Computed values

HSE06 on r²SCAN+rVV10 geometries predicts that 8-layer MoS₂ with AbA BcB CaC AbA BcB CaC AbA BcB stacking (stacking written from the bottom layer up, anion sites capitalized) (remark: not checked against measurements) has a VBM weight on layer 6 from the bottom of 31 %, a VBM weight on layer 7 from the bottom of 40 %, a VBM weight on layer 8 from the bottom of 14 %, a conduction band minimum at K relative to the top vacuum level of -4.575 eV, a layer 1 contribution to the CBM (layers counted from the bottom) of 100 % and a layer 2 contribution to the CBM (layers counted from the bottom) of 0.00 %.